Calculations on ordered Zn₀.₈Cd₀.₂S₀.₆Te₀.₄ in #1 with PBEsol yield a m_h* (harmonic average over directions) of 0.278 m_e, an isotropic shear modulus μ (Hill approximation) of 26.14 GPa, a VRH Young's modulus of 68.74 GPa, a highest phonon frequency at q = 0 for the cell used in the calculation of 306.6 cm^-1, a formation energy referenced to the C2 phases of Zn₅S₃Te₂ and Cd₅S₃Te₂ of 6.347 meV atom⁻¹ and a VRH Poisson's ratio of 0.315.
Calculations on Zn6TiO8 in Fm-3m with MS0 yield a m_h* (harmonic average over directions) of 0.868 m_e.
With mTASK, we obtain for Ca₂AuAs (calcium gold arsenide) in #160 a m_h* (harmonic average over directions) of 0.950 m_e.
Calculations on CuAgGe2N2O2 in Pm with r²SCAN+D3(BJ)-ATM yield a m_h* (harmonic average over directions) of 1.109 m_e, a highest phonon frequency at q = 0 for the cell used in the calculation of 896.8 cm^-1 and a formation energy referenced to the Pmc21 phases of CuGeNO and AgGeNO of -11.09 meV atom⁻¹.
Calculations on YIn2AlN4 in Pmm2 with PBEsol yield a m_h* (harmonic average over directions) of 1.789 m_e, an isotropic shear modulus μ (Hill approximation) of 47.96 GPa, a VRH Young's modulus of 128.7 GPa, a highest phonon frequency at q = 0 for the cell used in the calculation of 676.7 cm^-1, a VRH Poisson's ratio of 0.342 and a v_L (polycrystal) of 5.894 km/s.
With r²SCAN, we obtain for Y3Sc2In2N7 in I4/mmm a m_h* (harmonic average over directions) of 0.404 m_e.
With LDA, we obtain for BaH₃ISr in #12 a m_h* (harmonic average over directions) of 0.271 m_e.
With r²SCAN, we obtain for CsAgO₂ (cesium silver oxide) in #47 (remark: doubtful) a m_h* (harmonic average over directions) of 1.949 m_e.